Within r2SCAN on r2SCAN+rVV10 geometries, an O atom (in C2H8AlHfO3; bonded to H and Hf; accepting an H bond from O) of the adsorbed product of the step Hf-O-H* + AlMe3 → Hf-O-AlMe2* + CH4 (earlier: HfCl4 binds at O-H and loses Cl as HCl, then H2O replaces the grafted group's Cl with OH, releasing HCl (three times)) on α-cristobalite SiO$_{2}$(101) slab with single (Q3) silanols at a coverage of 4.9 nm⁻² (coverage 0.61 per nm²) (remark: the product may have lower forms) is found to have a Bader charge on O in the ground state of -1.30 e, a Bader charge on O in the core-hole state, including the charge of the hole of -0.78 e and a Bader electrons gained by the adsorbate upon core-hole creation (overestimates the charge transfer) of 0.16.